| formula | symmetry | case | expt. | theory | result |
|---|---|---|---|---|---|
| Cs₂ZrI₆ (cesium hexaiodozirconate) | Fm3̄m, cubic | -1.6% equibiaxial strain in (001) | - | DFT-PBEsol | density 4.936 g/cm³; mean distance to the nearest neighbour 3.101 Å; shortest distance from I to its first shell of neighbours 2.837 Å; longest distance from I to its first shell of neighbours 2.855 Å; strain normal to the (001) plane 1.574 % |
| CuPt | P6̄m2, hexagonal | - | CuPt (hongshiite, R-3m): density 15.75 g/cm³ | DFT-PBEsol | density 15.97 g/cm³; lattice constant a 2.689 Å; lattice constant c 4.294 Å; mean distance from the Cu site to its 12 nearest neighbours 2.669 Å |
| CePd2P2 | I4/mmm | - | a = 4.156, c = 9.887 Å (ThCr2Si2 type, X-ray powder diffraction) | DFT-PBE | density 8.051 g/cm³; mean distance to the nearest neighbour 2.519 Å; lattice constant a 4.106 Å; lattice constant c 10.15 Å; mean distance from the Ce site to its 16 nearest neighbours 3.189 Å |
| Nb2S5 | Pmmn | - | - | DFT-PBEsol | density 3.048 g/cm³; mean distance to the nearest neighbour 2.254 Å; lattice constant a 4.565 Å; lattice constant b 14.50 Å; lattice constant c 5.699 Å; mean distance from the S site to its first shell of neighbours 2.381 Å |
| NbO₄Sn | P2/c, monoclinic | - | - | DFT-PBEsol | density 6.200 g/cm³; mean distance to the nearest neighbour 1.980 Å; lattice constant a 4.968 Å; lattice constant b 5.723 Å; lattice constant c 5.196 Å; β of the conventional cell 92.17 ° |
| tetragonal BaTiO3 | P4mm | - | density 6.02 g/cm³ (300 K), a = 3.99 Å | DFT (LDA) | density 6.309 g/cm³; mean distance to the nearest neighbour 2.087 Å; lattice constant a 3.932 Å; lattice constant c 3.970 Å; mean distance from the Ba site to its 8 nearest neighbours 2.770 Å |
| ordered Sn₀.₅Si₀.₅O₂ | C222₁, orthorhombic | - | - | DFT-PBE | density 3.343 g/cm³; mean distance to the nearest neighbour 1.693 Å; lattice constant a 7.432 Å; lattice constant b 7.443 Å; lattice constant c 7.571 Å; mean distance from the Sn site to its 4 nearest neighbours 1.957 Å |
| GeNb₂Si₃Ta₂ | Pm, monoclinic | - | - | DFT-PBEsol | density 9.213 g/cm³; mean distance to the nearest neighbour 2.647 Å; lattice constant a 4.896 Å; lattice constant b 3.243 Å; lattice constant c 7.999 Å; β of the conventional cell 90.01 ° |
| Al2Nb | Fddd | - | - | DFT-PBEsol | density 4.836 g/cm³; mean distance to the nearest neighbour 2.732 Å; lattice constant a 5.505 Å; lattice constant b 9.280 Å; lattice constant c 15.80 Å; mean distance from the Al site to its 13 nearest neighbours 3.006 Å |
| B1 scandium(III) nitride | - | - | density 4.21 g/cm³ (cubic, theoretical density), a = 4.505 Å (NaCl type) | DFT-PBE | density 4.246 g/cm³; lattice constant a 4.518 Å; mean distance from the Sc site to its 6 nearest neighbours 2.259 Å |
| AlB5N5As | Cm | - | - | PBE+D3(BJ) | density 2.546 g/cm³; mean distance to the nearest neighbour 1.535 Å; lattice constant a 13.12 Å; lattice constant b 2.527 Å; lattice constant c 10.93 Å; β of the conventional cell 125.6 ° |
| S₄SnTi | Pc, monoclinic | - | - | DFT-PBEsol | density 4.295 g/cm³; mean distance to the nearest neighbour 2.454 Å; lattice constant a 5.937 Å; lattice constant b 6.305 Å; lattice constant c 6.153 Å; β of the conventional cell 98.18 ° |
| AuScTi2O6 | Pmm2 | - | - | DFT-PBEsol | density 6.074 g/cm³; mean distance to the nearest neighbour 1.916 Å; lattice constant a 3.877 Å; lattice constant b 8.095 Å; lattice constant c 3.777 Å; mean distance from the Ti site to its 6 nearest neighbours 1.986 Å |
| Bi₂O₂S (bismuth oxysulphide) | I4/mmm, tetragonal | - | - | DFT-PBEsol | density 9.237 g/cm³; mean distance to the nearest neighbour 2.477 Å; lattice constant a 3.816 Å; lattice constant c 11.90 Å; mean distance from the S site to its 20 nearest neighbours 3.451 Å |
| PtS₄Zr | P2/m, monoclinic | - | - | PBE+D3(BJ) | density 5.817 g/cm³; mean distance to the nearest neighbour 2.451 Å; lattice constant a 5.627 Å; lattice constant b 3.610 Å; lattice constant c 5.833 Å; β of the conventional cell 92.88 ° |
| SnO₂ (tin(IV) oxide) | P4₂/nmc, tetragonal | - | SnO2 (cassiterite (rutile type), P42/mnm): density 6.8 g/cm³ | DFT (LDA) | density 7.517 g/cm³; mean distance to the nearest neighbour 2.026 Å; lattice constant a 3.537 Å; lattice constant c 5.322 Å; mean distance from the Sn site to its 4 nearest neighbours 2.026 Å |